{"compound": "BaFe2P2", "space_group": "I4/mmm", "system": "(101) surface, ending in P over Fe", "method": "r2SCAN", "average surface stress (fxx + fyy)/2 (positive in tension) [N/m]": 0.0}
{"compound": "TaN", "space_group": "P-62m", "system": "dilute Nb solute on Ta's site", "method": "r2SCAN", "remark": "with a chemical potential of -1.69 eV for the replaced atom", "heat of solution ΔH_sol from the pure element [eV]": -1.68}
{"compound": "Zr3Pt4", "space_group": "R-3", "system": "(10-11) surface, ending in half a plane of Zr2Pt over Pt", "method": "r2SCAN", "work function Φ [eV]": 4.08}
{"compound": "Nb₂NiAl₃(0001) surface", "space_group": "P6₃/mmc", "system": "Nb termination above Ni", "method": "r2SCAN", "work function Φ [eV]": 3.68}